Crystal & Case & Method & Remark & Closest approach of Al and N atoms across the interface [Å] & Closest approach of Al and Ti atoms across the interface [Å] & Closest approach of Ru and N atoms across the interface [Å] & Closest approach of Ru and Ti atoms across the interface [Å] \\
\hline
the coincidence interface of RuAl(110) with N-terminated TiN(111) & matched at 13:21 surface cells, rotated by 11.3°, TiN strained by 1.7% and -1.2% & r2SCAN & an idealized interface & 1.88 & 2.77 & 1.94 & 2.65 \\